Simulation summary

WV3SeTe7 in Cm was studied in SOGGA11 (remark: doubtful), where its density of states within about 0.4 eV of the Fermi level equals 0.495 states/eV per atom, its spin polarisation near the Fermi level equals 1.68 % and its largest spin moment on one atom equals 0.830 μB.

Within r²SCAN, the neutral point defect V_Pt (site 1 of 5) in ScPt12Sn3 in P4/mmm, no. 123 (32-atom cell, from the pure elements) is found to have a formation energy of 2.2 eV.

MnCo4Ge6 in I-42m, no. 121 was studied in GGA-PBEsol, where its formation energy equals -0.2 eV/atom.

Within HSE06+D3(BJ), Bi substituting for Se (site 1 of 3) in Pt5S5Se3Te2 in P3m1 (1 in 9) is found to have a density of states within about 0.4 eV of the Fermi level of 0.224 states/eV per atom.